HISS predicts that an interstitial Ni atom in monoclinic hafnium(IV) oxide (total spin moment of 0 μB in the +2 charge state and 1 μB in the +1 charge state) (remark: a lower electronic state was found; the host also self-traps holes; such barriers missed their lab check, and real ones can be far lower) has a height of the crossing point above the initial-state minimum in the configuration coordinate diagram, hole capture at q = +1 of 0.57 eV and a non-radiative hole-capture barrier by Marcus theory, starting from charge state +1 of 0.52 eV.
r2SCAN predicts that C on Al's site in α-Al2O3 (space group R-3c) (net spin 0 μB at charge -1 and 1 μB at charge -2, in a metastable form at charge -1) (remark: it has rearranged away from the named sites; one charge is never the lowest (negative U); one vibration describes it poorly; such barriers missed their lab check, and real ones can be far lower) has a classical electron-capture energy barrier from the crossing of the configuration-coordinate curves, initial charge -1 of 0.04 eV, a Marcus barrier for conduction-band electron capture by the -1 charge state of 0.01 eV and a non-radiative hole-capture barrier by Marcus theory, starting from charge state -2 of 0.64 eV.
HISS gives Ti-site Y in anatase (titanium(IV) oxide) (total spin moment of 2 μB in the +1 charge state and 1 μB in the 0 charge state) (remark: the same atoms are lower as another defect; such barriers missed their lab check, and real ones can be far lower) a classical electron-capture energy barrier from the crossing of the configuration-coordinate curves, initial charge +1 of 0.31 eV and a Marcus barrier for conduction-band electron capture by the +1 charge state of 0.25 eV.
HSE06 gives Pd on Al's site in wurtzite AlN (space group P63mc) (net spin 3 μB at charge 0 and 2 μB at charge -1) (remark: such barriers missed their lab check, and real ones can be far lower) a height of the crossing point above the initial-state minimum in the configuration coordinate diagram, hole capture at q = -1 of 1.99 eV and a non-radiative hole-capture barrier by Marcus theory, starting from charge state -1 of 1.62 eV.
r2SCAN predicts that the vacancy-Al pair ($\mathrm{V_{O}}$–$\mathrm{Al_{Si}}$) in alpha-quartz silicon(IV) oxide (space group P3$_2$21, no. 154) (net spin moment: 0 μB for charge +1, 1 μB for charge 0, metastable defect configuration for charge +1) (remark: it has rearranged away from the named sites; one charge is never the lowest (negative U); the carrier changes its orbital on the way; one vibration describes it poorly; such barriers missed their lab check, and real ones can be far lower) has a height of the crossing point above the initial-state minimum in the configuration coordinate diagram, hole capture at q = 0 of 0.00 eV and a non-radiative hole-capture barrier by Marcus theory, starting from charge state 0 of 0.00 eV.
HSE06 gives O-site C in ordered Hf$_{0.5}$Zr$_{0.5}$O$_2$ (space group Pc, no. 7) (O site, CN = 1 Hf + 2 Zr, ⟨d⟩ = 2.11 Å, M = 1 μB (q = +1) and 0 μB (q = 0), metastable geometry for q = +1) (remark: one charge is never the lowest (negative U); the host also self-traps holes; such barriers missed their lab check, and real ones can be far lower) a height of the crossing point above the initial-state minimum in the configuration coordinate diagram, hole capture at q = 0 of 0.85 eV and a non-radiative hole-capture barrier by Marcus theory, starting from charge state 0 of 0.86 eV.
HSE06 predicts that the vacancy-C pair ($\mathrm{V_{N}}$–$\mathrm{C_{N}}$) in β-trisilicon tetranitride (3-fold Si-coordinated N site (mean distance 1.74 Å) and 3-fold Si-coordinated N site (mean distance 1.74 Å), total magnetic moment 1 μB for q = -1 and 0 μB for q = -2, metastable configuration for q = -1) (remark: the pair isn't bound at some charges; such barriers missed their lab check, and real ones can be far lower) has a classical electron-capture energy barrier from the crossing of the configuration-coordinate curves, initial charge -1 of 0.49 eV, a Marcus barrier for conduction-band electron capture by the -1 charge state of 0.45 eV and a non-radiative hole-capture barrier by Marcus theory, starting from charge state -2 of 1.77 eV.
HISS gives Ga-site Ir in monoclinic gallium sesquioxide (on Ga bonded to 6 O at 2.00 Å on average, magnetization 2 μB per cell at charge +2 and 1 μB per cell at charge +1) (remark: the host also self-traps holes; such barriers missed their lab check, and real ones can be far lower) a height of the crossing point above the initial-state minimum in the configuration coordinate diagram, hole capture at q = +1 of 0.10 eV and a non-radiative hole-capture barrier by Marcus theory, starting from charge state +1 of 0.09 eV.